Task: estimate the r2SCAN result for an O atom (neighbours Ga at 1.85 Å (which has 4 O), Ga at 1.85 Å (3 O), In at 2.14 Å (5 O); 2.66 Å from the defect) at an O vacancy (charge +1; the missing O was bonded to 1 In, 1 Ga and 1 Zn; nearest metals Zn at 1.9 Å, Ga at 2.0 Å, In at 2.6 Å, Ga at 2.6 Å and In at 2.9 Å) in InGaZnO4 (amorphous) (remark: not checked against measurements; a learned potential made the glass; it may ionize in a larger cell; this form is never the stable one in HSE06).
Answer: oxygen-17 isotropic hyperfine coupling (HFC) -54.1 MHz, smallest-magnitude principal value of the ¹⁷O hyperfine tensor -44.2 MHz, intermediate-magnitude principal component of the oxygen-17 hyperfine interaction -44.5 MHz and largest-magnitude principal value of the ¹⁷O hyperfine tensor -73.7 MHz